DFT results

crystal; system; method; remark; quadrupole interaction constant C_Q of the ⁷¹Ga nucleus [MHz]; asymmetry ηQ of the quadrupole coupling tensor
glassy InGaZnO4; "Ga atom (neighbours O at 1.82, 1.86 and 1.87 Å; H at 1.60 Å; nearest metal Ga at 3.14 Å; 1.6 Å from the defect) at an O vacancy holding two H (charge 0; as two H on metals; the missing O was bonded to 1 In, 1 Ga and 1 Zn; nearest metals Ga at 1.8 Å, Zn at 2.2 Å, In at 2.3 Å, Zn at 2.8 Å and Ga at 3.6 Å)"; DFT (r2SCAN); "such values missed their lab check; a learned potential made the glass; includes a lasting rearrangement of the glass"; -7.8; 0.62